Simulation summary

HSE06 gives ordered Cd₀.₅Zn₀.₅Te (space group #115) a calculated band gap of 1.8 eV.
HSE06 with spin-orbit coupling gives Tl₃NbSe₄ (space group #217) a calculated band gap of 2.2 eV.